Crystal & Symmetry & System & Theory & Remark & Result \\
\hline
tetragonal PdAu$_2$In & I$\bar{4}$m2, tetragonal & - & r2SCAN-L & - & calculated band gap 0.00 eV \\
monoclinic K$_2$CaIBr$_3$ & Cm, monoclinic & uniaxial [010] strain of +3% & DD-RSH-CAM & - & calculated band gap 6.27 eV \\
Cs3RbTeHI & I4mm & - & PBEsol+D3(BJ) & - & energy of formation -1.05 eV/atom \\
orthorhombic PtGe$_2$ & Pnnm, orthorhombic & +2% equibiaxial strain in (001) & r2SCAN meta-GGA & doubtful & energy relative to the unstrained cell 11.05 meV/atom \\